Computed values

Task: estimate the r²SCAN result for a Zn atom (bonded to 5 O; 3.37 Å from the defect) at interstitial H (charge +1; as a hydroxyl; nearest metals Zn at 2.4 Å, In at 2.5 Å, In at 2.6 Å, In at 2.7 Å and In at 2.7 Å) in amorphous 4:1:1 indium-gallium-zinc oxide (remark: such values missed their lab check; a learned potential made the glass).
Answer: ⁶⁷Zn quadrupolar coupling constant C_Q 40.8 MHz and η<sub>Q</sub> 0.65

Task: estimate the LAK on r2SCAN geometries result for a Zn atom (neighbours O at 2.01, 2.08 and 2.11 Å; H at 1.70 Å; nearest metal Ga at 2.97 Å; 1.7 Å from the defect) at interstitial H (charge -1; as H on metal; nearest metals Zn at 1.7 Å, Zn at 1.7 Å, Zn at 2.9 Å, Ga at 3.0 Å and Zn at 3.3 Å) in amorphous 1:3:6 indium-gallium-zinc oxide (remark: such values missed their lab check; a learned potential made the glass; usually not the lowest form at this charge; includes a lasting rearrangement of the glass).
Answer: ⁶⁷Zn quadrupolar coupling constant C_Q -12.4 MHz and η<sub>Q</sub> 0.56